TaTi2Si2 [P4/mbm] was studied in DFT (PBEsol), where its V/N equals 14.9 Å^3/atom.
Co4Ca2B4ON [Cmmm] was studied in CHGNet 0.3.0 (machine-learned potential) (remark: without LO-TO splitting), where its maximum zone-center phonon frequency (no LO-TO splitting) equals 1062 cm⁻¹.
Within MACE-MPA-0+D3(BJ) (machine-learned potential), Li10N3Br [P-6m2] (+2% biaxial strain in the (0001) plane) is found to have a V/N of 12.8 Å^3/atom.
SnPt5 [P-1] was studied in DFT (r2SCAN), where its V/N equals 16.0 Å^3/atom.